DFT results

Calculations on rs-MgO (16-f.u. supercell, 4 Mg replaced with Be) ((001) thin film with 0% in-plane biaxial strain, single quasirandom configuration, P1 space group) with DD-PBE0 on r²SCAN+rVV10 geometries (remark: not checked against measurements) yield a calculated energy band gap of 7.9 eV.
Calculations on NH3 adsorbed on bare In0.5Ga0.5As(110) (coverage 0.69 per nm², intact) with r²SCAN+rVV10 (remark: this method missed its lab check; the alloy is an ordered stand-in) yield an E$_{ads}$ (negative for stable adsorption) of -1.29 eV.
Calculations on an isolated pair of neutral Se and Tl atoms (lowest electronic state found, classical scattering by the repulsive part of the potential, by centre-of-mass energy) with scalar-relativistic PBE0 (remark: not checked against measurements) yield a cross section for momentum transfer at an energy of 100 eV of 5.04 Å², a cross section for momentum transfer at an energy of 300 eV of 3.29 Å², a cross section for momentum transfer at an energy of 1000 eV of 1.89 Å² and a cross section for momentum transfer at an energy of 3000 eV of 1.03 Å².
Calculations on the surface reaction Mo(N(CH$_3$)$_2$)2(ads) → Mo(N(CH$_3$)$_2$)(ads) + N(CH$_3$)$_2$(ads) on Mo(111) with rev-vdW-DF2 (remark: this method missed its lab check) yield an E$_{TS}$ − E$_{IS}$, with the adsorbed reactant as initial state of 0.48 eV.
With transition-state theory on optB88-vdW//r²SCAN+rVV10, we obtain for the reaction CHO2* + H2 → HCOOH + H* at a full inhibitor layer of HCOOH (bound by HCOOH + OH* → CHO2* + H2O; 4.5 per nm²) on a-Al$_2$O$_3$ with an OH site density of 7.2 sites/nm² (1.11 nm² supercell, gas pressure 10 Pa) (remark: r2SCAN+rVV10 missed its lab check on layers' densities and losses; one patch of a glass that a learned potential made; the loss may only thin the layer; the slab has a lower form) a log10(net TOF / s⁻¹) at 150 °C, without competing reactions of -19.8, a log10(net TOF / s⁻¹) at 250 °C, without competing reactions of -14.6, a log10(net TOF / s⁻¹) at 350 °C, without competing reactions of -11.0 and a log10(net TOF / s⁻¹) at 450 °C, without competing reactions of -8.5.
With B2GP-PLYP-D3(BJ)//ωB97X-D3(BJ), we obtain for gas-phase Hf(SH)⁺ production via e⁻ + Hf(SH)$_2$ → Hf(SH)⁺ + SH + 2e⁻ (remark: not checked against measurements) a thermochemical threshold at 0 K of 10.82 eV.
With ωB97M-V without VV10//ωB97X-D3(BJ), we obtain for gaseous TiF4(AsH3) (name: (arsine)tetrafluorotitanium) a μ of 3.54 D.
Calculations on an O atom (bonded to 2 In and 1 Ga; 3.24 Å from the defect) at an O vacancy (charge +2; the missing O was bonded to 1 In and 2 Ga; nearest metals Ga at 2.6 Å, In at 2.7 Å, Ga at 3.1 Å, Ga at 3.3 Å and Zn at 3.4 Å) in a-In–Ga–Zn–O with cation ratio In:Ga:Zn = 1:4:1 with HSE06 on r²SCAN geometries (remark: such values missed their lab check; a learned potential made the glass; includes a lasting rearrangement of the glass) yield a C_Q(¹⁷O) of 5.98 MHz.